Simulation summary

compound; symmetry; system; method; remark; result
Al2BaGeS6; P1; electrons as charge carriers; r2SCAN with spin–orbit coupling; -; "maximum PF/τ at 300 K 13 ×10¹⁰ W/(m K² s); maximum PF/τ at 600 K 22 ×10¹⁰ W/(m K² s); maximum PF/τ at 900 K 27 ×10¹⁰ W/(m K² s)"
BeAg2GeSe4; I-4; at 300 K; DFT (r2SCAN); -; "κL ∥ a (within one 100 nm grain) 0.71 W m⁻¹ K⁻¹; intragranular κ_lat along the b axis (grain size 100 nm) 0.71 W m⁻¹ K⁻¹; lattice contribution to the thermal conductivity along c within one grain of size 100 nm 0.52 W m⁻¹ K⁻¹"
ordered W0.5Mo0.5Se2; P-6m2; -; DFT (r2SCAN); -; "hole Fröhlich coupling constant 0.026; Frohlich parameter (electron) 0.021"
double perovskite UNiSr2O6; -; -; r2SCAN+U and HSE06; -; "electronic part of the relative permittivity (εel) 4.16; ε_ion 9.45; real part of the refractive index 2.04; double refraction 0.015; reflectivity below the band gap 0.117; electronic contribution to the polarizability 16.7 Å³ per formula unit"
RhLaTeO6; P-31c; -; DFT (r2SCAN); -; "La RMS displacement per axis at 298 K 0.076 Å; Rh RMS displacement per axis at 298 K 0.061 Å; Te RMS displacement per axis at 298 K 0.061 Å; O RMS displacement per axis at 298 K 0.086 Å"
Al4CoCa2Ge2; I4/mmm; -; DFT (r2SCAN); -; "plasma frequency ωp 3.0 eV; rms Fermi velocity 0.52 ×10⁶ m/s; logarithmic average phonon frequency ω_log 24 meV; ħω̄_2 29 meV; λ⟨(ħω)²⟩ 220 meV²; phonon energy ħω where cumulative λ(ω) reaches λ/2 26 meV"
In2IrSr; Cmcm; -; DFT (r2SCAN); -; "pressure coefficient dω/dp of the highest optical phonon 3.5 cm-1/GPa; Grüneisen parameter of the highest-frequency mode 1.30; lowest mode Grüneisen constant from 50 cm-1 upwards 0.6; bulk modulus (K) 56 GPa"
ordered Sc0.125Al0.875N; Cm; -; DFT (r2SCAN); -; "average phonon frequency of the Sc atoms 329 cm⁻¹; average phonon frequency of the Al atoms 423 cm⁻¹; average phonon frequency of the N atoms 603 cm⁻¹"
GaGeAsS; P3m1; p-type transport; HSE06 with spin–orbit coupling; -; "600 K Seebeck coefficient when doped to 1e+18 carriers per cubic centimeter 534 μV K⁻¹; 600 K Seebeck coefficient when doped to 1e+19 carriers per cubic centimeter 338 μV K⁻¹; 600 K Seebeck coefficient when doped to 1e+20 carriers per cubic centimeter 155 μV K⁻¹; 600 K Seebeck coefficient when doped to 1e+21 carriers per cubic centimeter 49 μV K⁻¹"
Be2ZnTe3; Cc; -; DFT (r2SCAN); -; E_form -0.49 eV per atom
BaSeS2; P-421m; -; r2SCAN and r2SCAN+rVV10; -; "ordinary refractive index 2.531; refractive index nc (E ∥ c) 2.466"
Bi2Pd3S2; C2/m; p-type transport; HSE06 with spin–orbit coupling; -; "600 K Seebeck coefficient when doped to 1e+18 carriers per cubic centimeter -9 μV K⁻¹; 600 K Seebeck coefficient when doped to 1e+19 carriers per cubic centimeter -9 μV K⁻¹; 600 K Seebeck coefficient when doped to 1e+20 carriers per cubic centimeter -9 μV K⁻¹; 600 K Seebeck coefficient when doped to 1e+21 carriers per cubic centimeter -13 μV K⁻¹"
TiLa2SrN4; Cmcm; -; DFT (r2SCAN); "has imaginary modes; without LO-TO splitting"; highest phonon wavenumber at q = 0 (without LO–TO splitting) 775 cm⁻¹
NbTaCu6S8; P-4m2; -; r2SCAN with spin–orbit coupling; -; thermoelectric power of the undoped crystal at 900 K 152 μV K⁻¹
PdGeF6; R-3; -; r2SCAN and HSE06; -; "electronic part of the relative permittivity (εel) 2.44; ε_ion 2.83; real part of the refractive index 1.56; double refraction 0.025; reflectivity below the band gap 0.048; electronic contribution to the polarizability 7.73 Å³ per formula unit"
red copper oxide (Cu2O); Cmcm; p-type transport; HSE06 with spin–orbit coupling; -; "maximum PF/τ at 300 K 33 ×10¹⁰ W/(m K² s); maximum PF/τ at 600 K 68 ×10¹⁰ W/(m K² s); maximum PF/τ at 900 K 89 ×10¹⁰ W/(m K² s)"